[ωB97M-V//r²SCAN+rVV10 with a CCSD(T) cluster correction] α-cristobalite SiO2(101) with 4.9 single silanols per nm², etch step (*CH2)(*O)2SiF + HF(g) + NH3(g) → (*O)2SiF2 + *CH3 + NH3(g) (HF breaking the Si-C back bond, with NH3 as the proton's relay; CH2 in place of one of the site's O neighbours), 1.63 nm² cell (remark: not checked against measurements): combined adsorption energy of the two reactant molecules before reaction (negative = exothermic) = -1.33 eV, reaction energy from the separated reactants to the separated products = -0.58 eV, energy of reaction from the isolated reactants to the adsorbed products, without desorption = -1.09 eV, E_des(product) = 0.51 eV
[r²SCAN+rVV10] β-Si3N4(0001) with 6.0 × 10¹⁴ F/cm² and 6.0 × 10¹⁴ NH/cm², etch step (*N)SiF3 + HF(g) + HF(g) → *NH + HF(g) + SiF4(g) (HF breaking the last Si-N back bond, with a second HF as the proton's relay; once the site has reacted with 2 HF), 1.50 nm² surface cell (remark: not checked against measurements): combined adsorption energy E_ads of both molecules in the pre-reaction complex (negative if favourable) = -0.93 eV, reaction energy from separated reactants to separated products = -0.77 eV, ΔE_rxn from isolated reactants to adsorbed products (before desorption) = -1.46 eV, desorption energy E_des of both gas-phase products = 0.69 eV